Calculated properties

r2SCAN predicts that the (1 0 0) surface of anti-K2NiF4-type Br₂K₄O (7.7 Å slab) has an electron affinity χ of 1.35 eV. PBEsol gives the (110) surface of SrPS4 (P-1) (10.8 Å film) an electron affinity χ of 3.84 eV.